DFT results

At the SevenNet-0 (machine-learned potential) level, a neutral Cu-on-S antisite defect (Cu_S) (site 1 of 3) in Ba2UCu2S5 in C2/m (vs. pure elements, 30 atoms/cell) shows a formation energy E_f of 3.55 eV. At the SOGGA level, CoNi2Sn4 in R-3m shows a N(E) within ~0.4 eV of E_F of 0.571 states/eV per atom.